Calculated properties

HSE06 run on A-La2O3, V_La, charge -2, spin 1/2, about Cs symmetry, nucleus: La with 7 O at 2.30 to 2.96 Å, 2.86 Å from the atom with the most spin, mean of 2 alike (remark: this charge is never the stable one; the state is in doubt; the isotropic part lacks core polarization) finished: principal ¹³⁹La hyperfine value (smallest in size) = -22.3 MHz, principal ¹³⁹La hyperfine value (middle in size) = -23.1 MHz, principal ¹³⁹La hyperfine value (largest in size) = -29.1 MHz